Computed values

rhombohedral PbSi$_{4}$C$_{5}$ (R3m), $\mathrm{B_{C}}$ center (site 3 of 5), 1 of 15 replaced by LDA → calculated HOMO-LUMO gap 0.000 eV
zinc-blende InSb (F-43m) by rSCAN → calculated HOMO-LUMO gap 0.000 eV